formula & symmetry & functional & volume [Å3/atom] \\
\hline
CsBiO$_3$ & Pm$\bar{3}$m & GGA-PBEsol & 16 \\